DFT results

Crystal & Space group & Method & Computed energy gap [eV] & experimental value \\
\hline
Sr2Cd2As3 & C2/m, #12 & DFT-HSE06 & 0.8 & - \\
Rb2PdP2 & Cmcm, #63 & DD-r2SCANH with spin-orbit coupling & 2.0 & - \\
sanmartinite (ZnWO4) & - & DFT-HSE06 & 4.4 & - \\
Cs2Ta3ReO12 & R3m, #160 & DFT-HSE06 & 3.5 & - \\
Li2SrGe & Pmmn, #59 & DFT-HSE06 & 0.0 & - \\
KHTe & Amm2, #38 & DFT-HSE06 & 3.1 & - \\
Rb2NaRhF6 & Fm-3m & DFT-HSE06 & 4.5 & - \\
KSi2N3 & C2/c, #15 & DFT-HSE06 & 5.2 & - \\
Hg2SnF4 & I4/m & DFT-HSE06 & 2.0 & - \\
PbSnS2 & P4/mmm & r2SCAN+rVV10 & 0.0 & PbSnS2 (Pnma): optical gap = 1.05 eV \\
Na2TiO3 & C2/m, #12 & evGW0 & 5.9 & - \\
CsTl2VO4 & I-42m, #121 & DFT-HSE06 & 1.3 & - \\
K2Te3 & Pnma, #62 & DFT-HSE06 & 1.3 & - \\
Ga2GeS4 & P-3m1, #164 & DFT-HSE06 & 1.5 & - \\
AcGa2 & P6/mmm, #191 & DFT-r2SCAN & 0.0 & - \\
Ba3SrTa2O9 & P-3m1, #164 & DFT-HSE06 & 5.0 & - \\
Cs3PdH3 & P4/mmm & DFT-HSE06 & 1.9 & - \\
InOF & Fddd, #70 & DFT-HSE06 & 3.1 & - \\
KPt2N & P4/mmm & DFT-r2SCAN & 0.0 & - \\
Cs2Pd3S4 & Fmmm, #69 & DFT-HSE06 & 2.4 & - \\
Cu3I2Cl & Imm2, #44 & r2SCAN+D4 & 1.4 & - \\
BaPbCl4 & Pmc21, #26 & DFT-HSE06 & 4.7 & - \\
Ca3In2Si3O12 & Ia-3d, #230 & DFT-HSE06 & 5.7 & - \\
Cs3LiAg2Te3 & Amm2, #38 & r2SCAN+rVV10 & 1.4 & - \\
BaAc3Au4 & Pm, #6 & r2SCAN+rVV10 & 0.0 & - \\
Ge2TeSe & P21/m, #11 & DFT-HSE06 & 1.0 & - \\
CaScReH6 & F-43m & DFT-HSE06 & 2.7 & - \\
Cu3Ga3SiSe8 & P-4, #81 & DD-r2SCANH with spin-orbit coupling & 1.9 & - \\
PdSn & Pm-3m, #221 & DFT-PBE & 0.0 & PdSn (B31, Pnma): band gap = 0 eV (a metal, no gap) \\
LaThIrC2 & I4mm, #107 & DFT-r2SCAN & 0.0 & - \\
InGaO3 & R3c, #161 & DFT-HSE06 & 3.5 & InGaO3 (β-Ga2O3 type, C2/m): band gap = 3.3 eV (approximate) \\
Th7P8 & Fm-3m, #225 & DFT-r2SCAN & 0.0 & - \\